Ti2TaMo3 in P3m1 was studied in HSE06, where its DOS near EF (about ±0.2 eV) equals 0.722 states/eV per atom. ZnLiLa2Si2 in P-6m2 was studied in PBEsol, where its resistivity–mean free path product in the basal plane equals 24.30 10⁻¹⁶ Ω m², its Poisson's ratio (Hill) equals 0.235, its longitudinal sound velocity vl (polycrystalline) equals 5.007 km/s, its aggregate shear-wave velocity VS equals 2.949 km/s and its θD from elastic constants equals 348.6 K. Within HSE06, Ba3Sb2O8 in R-3m (+2.4% (0001) biaxial strain) is found to have a calculated VBM–CBM gap of 4.63 eV. Within HSEsol, SnPtLa in P-6m2 (-3.6% (11-20) biaxial strain) is found to have a calculated VBM–CBM gap of 0.00 eV. CdCa2SeO6 in R-3 was studied in r²SCAN+D3(BJ) (remark: doubtful: it includes the strain energy of another functional's geometry), where its enthalpy of formation equals -1.97 eV per atom. Within PET-OMAD-S (machine-learned potential), Na2LiRhH6 in Fm-3m is found to have a bulk modulus B0 of 41 GPa. Within MACE-MPA-0 (machine-learned potential), VZrTa4N6 in P-6 is found to have a lowest optical phonon frequency at Γ (imaginary shown as negative) of 60.86 cm-1. Within PBEsol, Rh2RuTi in P4/mmm is found to have a mean atomic volume of 13.7 Å3/atom. Ta2PtS4Se2 in C2/m was studied in BEEF-vdW, where its mean atomic volume equals 22.3 Å3/atom. tin diselenide (SnSe2) in P6_3/mmc was studied in LDA, where its DOS near EF (about ±0.2 eV) equals 0.432 states/eV per atom. PtAs in P-3m1 was studied in PBEsol, where its resistivity–mean free path product in the basal plane equals 9.409 10⁻¹⁶ Ω m² and its c-axis resistivity–mean free path product equals 15.21 10⁻¹⁶ Ω m². Within r2SCAN, SnZnSe3 in R-3 is found to have a mean atomic volume of 25.8 Å3/atom. Ir3PtSn8 in Pm-3m was studied in SevenNet-l3i5 (machine-learned potential), where its bulk modulus B0 equals 103 GPa. SnGe3C6 in I-4m2 was studied in HSE06, where its enthalpy of formation equals 0.92 eV per atom. ordered Ga0.75Al0.25Sb0.75As0.25 in Cm was studied in MACE-MPA-0 (machine-learned potential), where its aggregate shear-wave velocity VS equals 2.322 km/s and its θD from elastic constants equals 253.1 K. Within r2SCAN, La2Rh4NiPdB2 in I4/mmm (-3% uniaxial strain along [001]) is found to have a cell parameter a of 6.085 angstrom, a lattice constant c of 8.148 angstrom, a crystal density of 9.646 g/cm^3, an average nearest-neighbor distance of 2.251 angstrom, a min. Ni–1NN distance of 1.948 angstrom and a distance from Ni to its farthest first-shell neighbor of 1.948 angstrom.